## tetragonal rutile SnO2, substitutional Zn on the Sn site (Zn(Sn)), charge -2, atom: Sn with 6 O at 2.01 to 2.10 Å, 3.1 Å from the defect
r²SCAN results
QTAIM atomic charge of Sn in the ground state: 2.57 e
Bader charge difference Δq of Sn (defective minus pristine crystal): -0.01 e

## InGaZnO4 [P2/m], Sn–vacancy defect pair (Sn(Ga)–Vac(Ga)), Ga and Zn ordered in rows, charge -2, atom: Sn with 5 O at 1.95 to 2.07 Å, part of the defect
r²SCAN results
QTAIM atomic charge of Sn in the ground state: 2.44 e

## interstitial Sn in amorphous WN, initially placed in the largest voids and relaxed, averaged over sites
r²SCAN results
remark: a learned potential made the glass
Bader partial charge of tin at rest, not at the saddle point: 0.90 e
Bader atomic volume of Sn in the relaxed resting position: 17.2 Å³
on-site magnetic moment of tin in its relaxed configuration: 0.0 Bohr magnetons
relaxed NN distance around Sn: 2.29 Å

## Ag [Fm-3m], Sn on Ag's site at the top of the slip by 1/6[11-2] on (111)
r²SCAN results
QTAIM charge of Sn in the site adjacent to the fault plane: 0.30 e
nearest-neighbour distance of Sn at the site closest to the fault plane: 2.875 Å
tin Bader net charge away from the fault (bulk-like site): 0.30 e
distance between Sn and its closest neighboring atom, far from the fault: 2.933 Å
V_rel (far from the fault): 5.8 Å³

## one Sn atom on a perfect, vacancy-free 1H-NbS2 ML sheet (freestanding), at its adsorption site
rev-vdW-DF2 results
Bader charge on the Sn atom: 1.02 e
Hirshfeld spin population of Sn, N↑ − N↓: 0.00 Bohr magnetons
total magnetic moment: 0 Bohr magnetons
nearest-neighbor Sn–S distance: 2.61 Å
nearest-neighbor Sn–Nb distance: 3.29 Å

## interstitial Sn in amorphous Ru50Ta50, initially placed in the largest voids and relaxed, averaged over sites
r²SCAN results
remark: a learned potential made the glass
Bader partial charge of tin at rest, not at the saddle point: -0.04 e
Bader atomic volume of Sn in the relaxed resting position: 18.0 Å³
on-site magnetic moment of tin in its relaxed configuration: 0.0 Bohr magnetons
relaxed NN distance around Sn: 2.64 Å

## alpha-quartz SiO2 [P3221], Sn–H defect pair (Sn(Si)–H(i)), charge -1, atom: Sn with 3 O at 2.04 to 2.08 Å, part of the defect
r²SCAN results
QTAIM atomic charge of Sn in the ground state: 1.42 e

## hydroxyl-terminated α-Al2O3(0001) at a bridging OH coverage of 15.3 nm⁻², Sn atom (bonded to 4 F, and to 2 O of the surface) of intact adsorbed SnF4, surface concentration Γ = 0.73 nm⁻²
r2SCAN on r2SCAN+rVV10 geometries results
remark: at best metastable, as a reacted form is lower; a bond of the surface opens
Q_Bader of Sn (ground state): 2.70 e
final-state Bader charge of Sn, including the core-hole charge: 3.07 e
increase in the adsorbate's Bader electron population with the core hole (an overestimate of the charge transfer): 0.30

## NiSi [Pnma], interstitial Sn (Sn(i)) diffusion, lattice parameters b < a < c
r²SCAN results
Bader charge of Sn in the lowest-energy configuration: 0.51 e
local magnetic moment on Sn in the most stable configuration: 0.0 Bohr magnetons
defect-induced volume change upon relaxation, lowest-energy state: 28.5 Å³
shortest Sn–Ni interatomic distance in the most stable configuration: 2.45 Å
shortest Sn–Si interatomic distance in the most stable configuration: 2.54 Å

## lone Sn atom on a substrate-free pristine GaSe single layer, at its adsorption site
r2SCAN+rVV10 results
Bader charge on the Sn atom: 0.12 e
Hirshfeld spin population of Sn, N↑ − N↓: 1.51 Bohr magnetons
total magnetic moment: 2 Bohr magnetons
nearest-neighbor Sn–Se distance: 2.73 Å

## ZnO, S–Sn defect pair (S(O)–Sn(Zn)), charge +2, atom: Sn with 4 O at 2.00 to 2.15 Å and 1 S at 2.41 Å, part of the defect
r²SCAN results
QTAIM atomic charge of Sn in the ground state: 2.25 e

## one Sn atom on free-standing monolayer 1H-MoS2 with a vacancy of one Mo and all its six S neighbours, where it lands
r2SCAN+rVV10 results
Bader charge on the Sn atom: -0.23 e
Hirshfeld spin population of Sn, N↑ − N↓: 0.02 Bohr magnetons
total magnetic moment: 2 Bohr magnetons
nearest-neighbor Sn–Mo distance: 3.00 Å

## GaSb [F-43m], Sn_Sb at the (110) APB, defect charge of -1
r2SCAN (VASP) results
QTAIM charge of Sn in the site adjacent to the fault plane: 0.1 e
minimum Sn–Ga separation for the site nearest the fault plane: 2.610 Å
off-site shift Δr(Sn) at the site closest to the fault: 0.02 Å
tin Bader net charge away from the fault (bulk-like site): 0.0 e
smallest tin–gallium separation well away from the fault: 2.599 Å
distance of the Sn atom from its ideal site in the bulk-like region far from the fault: 0.00 Å

## single Sn atom on unsupported graphene with a six-carbon hole (one ring) functionalized with F, one per rim atom on all 6 rim atoms, at its adsorption site
r2SCAN+rVV10 results
Bader charge on the Sn atom: 0.85 e
Hirshfeld spin population of Sn, N↑ − N↓: 0.00 Bohr magnetons
total magnetic moment: 0 Bohr magnetons
nearest-neighbor Sn–C distance: 2.20 Å

## Au [Fm-3m], cleavage fracture on a (111) plane decorated with Sn_Au substitutional defects, 3.39 Sn atoms/nm² (1 per 4 primitive surface cells), charge-neutral supercell, cleaved between atomic layers 2.38 Å apart, Sn on the relaxed cleavage surface
r²SCAN results
Bader charge on Sn: 0.76 e
shortest Sn-Au interatomic distance: 2.922 Å
Sn height above the topmost host atom: 0.17 Å

## one Sn atom on free-standing pristine monolayer 1H-TaS2, where it lands
rev-vdW-DF2 results
Bader charge on the Sn atom: 1.01 e
Hirshfeld spin population of Sn, N↑ − N↓: 0.00 Bohr magnetons
total magnetic moment: 0 Bohr magnetons
nearest-neighbor Sn–S distance: 2.62 Å
nearest-neighbor Sn–Ta distance: 3.30 Å